Calculated properties

antimony(V) selenide (P21/c) | r2SCAN meta-GGA | volume per atom 33.5 A^3/atom